Calculated properties

Crystal; Case; Theory; Remark; Result
HF-mediated Ge–Si bond scission in the SiGe model cluster GeH2(OH)-SiH3 in water; explicit solvation by 3 extra waters, 1 molar etchant, direct channel, not via an adduct; r2SCAN-D4/SMD//B3LYP-D4; "this method missed its lab check; ωB97M-V's barriers for Ge and SiGe are far above those from measured etch rates"; "activation free energy at 25 °C (largest rise from the reactants or any earlier minimum) 141.4 kJ mol⁻¹; log10 of the pseudo-first-order Eyring rate constant per bond in s⁻¹ at 25 °C and 1 mol/L etchant -12.0"
oxidative attack of Cl2 on the In–As bond of the In(OH)2(H2O)–AsH2 cluster model of InAs in water; explicit solvation by 3 extra waters, 1 molar etchant, oxidation in more than one elementary step; r2SCAN-D4/SMD//B3LYP-D4; "this method missed its lab check; the metal has fewer neighbors than in many solids, so may react far more easily than its film; the metal may hold too few waters; ωB97M-V's barriers on metals are below measured ones"; "activation free energy at 25 °C (largest rise from the reactants or any earlier minimum) 7.0 kJ mol⁻¹; log10 of the pseudo-first-order Eyring rate constant per bond in s⁻¹ at 25 °C and 1 mol/L etchant 11.6"
wet-chemical oxidation of the silicon–tin bond in Si(OH)3–SnH3 (SiGeSn cluster model) by aqueous peracetic acid; explicit solvation by 3 further H2O, 1 mol/L etchant, a pathway other than the lowest identified, oxidation proceeding in one step; LC-ωPBE-D3(BJ)/SMD//B3LYP-D4; this method missed its lab check; activation free energy at 25 °C (largest rise from the reactants or any earlier minimum) 100.0 kJ mol⁻¹
aqueous cleavage of the In-O bond of In(OH)2(H2O)-OGa(OH)2(H2O) (a cluster model of an oxide of In, Ga, Zn or Sn, such as IGZO or ITO) by H2O2 (keeping its O-O bond); microsolvated by 3 extra waters, 1 mol/L etchant, metal binds the entering ligand first; r2SCAN-D4/SMD//B3LYP-D4; "this method missed its lab check; the metal has fewer neighbors than in many solids, so may react far more easily than its film; the metal may hold too few waters; ωB97M-V's barriers on metals are below measured ones; forms with a further bridge, which can be much lower, were left out"; "activation free energy at 25 °C (largest rise from the reactants or any earlier minimum) 42.5 kJ mol⁻¹; log10 of the pseudo-first-order Eyring rate constant per bond in s⁻¹ at 25 °C and 1 mol/L etchant 5.3"
the aqueous cleavage of the Si-O bond of Si(OSiH3)2(CH3)-OSiH3 (a cluster model of a low-k organosilicate) by HF with H3O⁺; 3 further explicit waters, etchant at 1 mol/L, its parts already together, an alternative to the lowest path found, associative path; ωB97M-V/C-PCM//B3LYP-D4; this method missed its lab check; activation free energy at 25 °C (largest rise from the reactants or any earlier minimum) 100.0 kJ mol⁻¹
aqueous cleavage of the Si-O bond of Si(CH3)2(OSi(CH3)3)-OSi(CH3)3 by acid hydrolysis with H3O⁺; explicit solvation by 3 extra waters, 1 molar etchant, direct channel, not via an adduct; LC-ωPBE-D3(BJ)/SMD//B3LYP-D4; "this method missed its lab check; the vibrations don't confirm a saddle; probably too high, as the hydronium must stay beside the bond"; "activation free energy at 25 °C (largest rise from the reactants or any earlier minimum) 91.2 kJ mol⁻¹; log10 of the pseudo-first-order Eyring rate constant per bond in s⁻¹ at 25 °C and 1 mol/L etchant -3.2"
water-induced Ge–O bond scission in aqueous Ge(OH)F2-OGe(OH)3 (a molecular model of GeO2); 3 additional explicit water molecules, pure water, associative pathway, not the lowest one found; r2SCAN-D4/SMD//B3LYP-D4; this method missed its lab check; activation free energy at 25 °C (largest rise from the reactants or any earlier minimum) 39.2 kJ mol⁻¹
aqueous-phase reaction of H2O with SiH2(OH)-SiH2OH (Si cluster model) that breaks the Si-Si bond; in neat water with 3 additional explicit waters, associative route; ωB97M-V/SMD//B3LYP-D4; this method missed its lab check; "activation free energy at 25 °C (largest rise from the reactants or any earlier minimum) 107.7 kJ mol⁻¹; log10 of the reaction rate per bond in 1/s from the Eyring equation for pure water at 25 °C -6.1"
aqueous cleavage of the Si-F bond of Si(OSiH3)(OH)2-F (a cluster model of fluorinated SiO2) by acid hydrolysis with H3O⁺; explicit solvation by 3 further H2O, 1 mol dm⁻³ etchant, associative mechanism as an alternative to the lowest route found; LC-ωPBE-D3(BJ)/SMD//B3LYP-D4; "this method missed its lab check; probably too high, as the hydronium must stay beside the bond"; activation free energy at 25 °C (largest rise from the reactants or any earlier minimum) 104.1 kJ mol⁻¹
the aqueous cleavage of the Si-O bond of Si(OH)3-OSiH3 (a cluster model of SiO2) by OH⁻; 1 further explicit water, etchant at 1 mol/L, associative path; DLPNO-CCSD(T)/CBS//B3LYP-D4 plus ωB97M-V/SMD solvation; "this method missed its lab check; with so few waters the separated reactants lie too high, so the etchant seems too reactive"; "activation free energy at 25 °C (largest rise from the reactants or any earlier minimum) 51.8 kJ mol⁻¹; log10 of the pseudo-first-order Eyring rate constant per bond in s⁻¹ at 25 °C and 1 mol/L etchant 3.7"
the aqueous oxidation of the Si-H bond of Si(SiH3)3-H (a cluster model of silicon) by H2O2; 3 further explicit waters, etchant at 1 mol/L, multistep oxidation; LC-ωPBE-D3(BJ)/SMD//B3LYP-D4; this method missed its lab check; "activation free energy at 25 °C (largest rise from the reactants or any earlier minimum) 173.3 kJ mol⁻¹; log10 of the pseudo-first-order Eyring rate constant per bond in s⁻¹ at 25 °C and 1 mol/L etchant -17.6"
aqueous Si-Cl hydrolysis on post-halogen-etch Si (Si(SiH3)3-Cl cluster) with H3O⁺ as the acid; microsolvated by 3 extra waters, 1 mol/L etchant, associative route; LC-ωPBE-D3(BJ)/SMD//B3LYP-D4; "this method missed its lab check; probably too high, as the hydronium must stay beside the bond"; "activation free energy at 25 °C (largest rise from the reactants or any earlier minimum) 81.1 kJ mol⁻¹; log10 of the pseudo-first-order Eyring rate constant per bond in s⁻¹ at 25 °C and 1 mol/L etchant -1.4"
Si–C bond cleavage in the SiC or SiCO cluster model Si(CH2SiH3)(OH)2-CH2SiH3 by HF in aqueous solution; 3 extra explicit H2O, [etchant] = 1 M, dissociative mechanism; ωB97M-V/C-PCM//B3LYP-D4; this method missed its lab check; "activation free energy at 25 °C (largest rise from the reactants or any earlier minimum) 154.8 kJ mol⁻¹; log10 of the pseudo-first-order Eyring rate constant per bond in s⁻¹ at 25 °C and 1 mol/L etchant -14.3"
Si–O bond breaking mediated by two HF in the SiO2 model compound Si(OSiH3)3-OH in water; explicit solvation by 3 extra waters, 1 molar etchant in preassociated form, associative channel; r2SCAN-D4/SMD//B3LYP-D4; this method missed its lab check; "activation free energy at 25 °C (largest rise from the reactants or any earlier minimum) 60.3 kJ mol⁻¹; log10 of the Eyring rate constant per bond (s⁻¹) at 25 °C and 1 M preassociated etchant 2.2"
NH3-mediated Ga–As bond hydrolysis in Ga(OH)2(H2O)–AsH2 (GaAs cluster model) in water; hydrolytic pathway, 1 M etchant, 3 added explicit waters; r2SCAN-D4/SMD//B3LYP-D4; "this method missed its lab check; the metal has fewer neighbors than in many solids, so may react far more easily than its film; the metal may hold too few waters; ωB97M-V's barriers on metals are below measured ones"; "Gibbs free energy of activation ΔG‡ at 25 °C for the greatest climb from the reactants or any previously reached minimum (whether or not on the path) 81.6 kJ mol⁻¹; log10 of the pseudo-first-order Eyring rate constant per bond in s⁻¹ at 25 °C and 1 mol/L etchant -1.5"
wet-etch step in which aqueous HF2⁻ breaks the Si-O bond of the SiO2 cluster model Si(OSiH3)F2-OSiH3; explicit solvation by 3 further H2O, 1 mol dm⁻³ etchant, associative mechanism as an alternative to the lowest route found; DLPNO-CCSD(T)/CBS//B3LYP-D4 plus ωB97M-V/SMD solvation; this method missed its lab check; activation free energy at 25 °C (largest rise from the reactants or any earlier minimum) 37.7 kJ mol⁻¹
Si–Si cleavage step in silicon wet etching by aqueous HF with H3O⁺ (cluster model Si(OH)3-SiH3); reactants plus 3 explicit H2O, preformed etchant complex conc. 1 M, associative mechanism, alt. to lowest path found; ωB97M-V/C-PCM//B3LYP-D4; this method missed its lab check; activation free energy at 25 °C (largest rise from the reactants or any earlier minimum) 126.1 kJ mol⁻¹
Si-N bond scission by aqueous H3PO4 in Si(OH)2F-NHSiH3 (a model cluster for Si3N4); microsolvated by 3 extra waters, 1 mol/L etchant, associative route; r2SCAN-D4/SMD//B3LYP-D4; "this method missed its lab check; ωB97M-V's Si-N barriers are far below those from measured etch rates"; "activation free energy at 25 °C (largest rise from the reactants or any earlier minimum) 26.4 kJ mol⁻¹; log10 of the pseudo-first-order Eyring rate constant per bond in s⁻¹ at 25 °C and 1 mol/L etchant 8.2"
HF-assisted Si(OH)3-NH2 + H2O reaction (aqueous Si–N cleavage, silicon nitride cluster model); explicit solvation by 3 further H2O, 1 mol dm⁻³ etchant, associative mechanism as an alternative to the lowest route found; PBE0-D3(BJ)/SMD//B3LYP-D4; "this method missed its lab check; ωB97M-V's Si-N barriers are far below those from measured etch rates"; activation free energy at 25 °C (largest rise from the reactants or any earlier minimum) 50.8 kJ mol⁻¹
aqueous cleavage of the Si-Si bond of SiH-Si under the dimer of a nine-atom cage cut from Si(100) and capped with H (a cluster model of silicon) by water; 3 additional explicit water molecules, pure water, associative pathway, not the lowest one found; LC-ωPBE-D3(BJ)/SMD//B3LYP-D4; "this method missed its lab check; the vibrations don't confirm a saddle"; activation free energy at 25 °C (largest rise from the reactants or any earlier minimum) 141.1 kJ mol⁻¹
Si-N bond scission by aqueous HF in SiH(OH)2-NHSiH3 (a model cluster for Si3N4); microsolvated by 3 extra waters, 1 mol/L etchant, associative route; r2SCAN-D4/SMD//B3LYP-D4; "this method missed its lab check; ωB97M-V's Si-N barriers are far below those from measured etch rates"; "activation free energy at 25 °C (largest rise from the reactants or any earlier minimum) 44.6 kJ mol⁻¹; log10 of the pseudo-first-order Eyring rate constant per bond in s⁻¹ at 25 °C and 1 mol/L etchant 5.0"
aqueous cleavage of the Si-C bond of Si(OH)3-CH=CH2 (a cluster model of a low-k film, as made or after a plasma) by OH⁻; microsolvated by 3 extra waters, 1 mol/L etchant, associative route; DLPNO-CCSD(T)/CBS//B3LYP-D4 plus ωB97M-V/SMD solvation; "this method missed its lab check; B3LYP-D4 and ωB97M-V disagree, so the saddle may be misplaced"; "activation free energy at 25 °C (largest rise from the reactants or any earlier minimum) 111.4 kJ mol⁻¹; log10 of the pseudo-first-order Eyring rate constant per bond in s⁻¹ at 25 °C and 1 mol/L etchant -6.7"
breaking of the Si-N bond by HF2⁻(aq) in SiN_x modeled as the cluster Si(NH2)2F-NHSiH3; 2 additional H2O treated explicitly, etchant at 1 mol dm⁻³, associative route as a second alternative to the lowest found; DLPNO-CCSD(T)/CBS//B3LYP-D4 plus ωB97M-V/SMD solvation; "this method missed its lab check; ωB97M-V's Si-N barriers are far below those from measured etch rates"; activation free energy at 25 °C (largest rise from the reactants or any earlier minimum) 72.5 kJ mol⁻¹
aqueous cleavage of the Si-O bond of Si(OH)3-OSO2OH (a cluster model of SiO2 in sulfuric acid) by water; 3 additional explicit water molecules, pure water, associative pathway, not the lowest one found; ωB97M-V/SMD//B3LYP-D4; this method missed its lab check; activation free energy at 25 °C (largest rise from the reactants or any earlier minimum) 47.1 kJ mol⁻¹